DFT results

TaPtZn in P-62m; DFT (r2SCAN); interband ε2 (3 eV): 16; interband ε2 (5 eV): 9.6